DFT results

Sc-terminated ScSi(010) with one Si atom 5.4 Å below the surface replaced by Ga, axes labelled so that c < a < b | rev-vdW-DF2 | vertical offset of Ga above the highest atoms of the clean substrate: -5.34 Å | Ga off-centering distance: 0.05 Å | nearest-neighbor Ga–Si distance: 2.47 Å | nearest-neighbor Ga–Sc distance: 2.76 Å | net charge on gallium (Bader partitioning): -1.15 e | largest shift in a host atom's position: 0.05 Å